| compound | space group | system | theory | strain energy [meV/atom] | uniaxial tensile stress (negative in compression) [GPa] |
|---|---|---|---|---|---|
| CaMg2N2 | P-3m1 | -1.5% uniaxial strain along [0001] | DFT-r2SCAN | 1.684 | -2.617 |